r²SCAN run on GaPd₃Mg₃ [R-3m, rhombohedral] finished: mean Mg Bader volume = 6.3 Å^3, mean Pd Bader volume = 27.6 Å^3, mean Ga Bader volume = 18.1 Å^3
r²SCAN run on RuFe₃Zr₂ [P6₃/mmc, hexagonal] finished: mean Zr Bader volume = 14.3 Å^3, mean Fe Bader volume = 14.5 Å^3, mean Ru Bader volume = 20.2 Å^3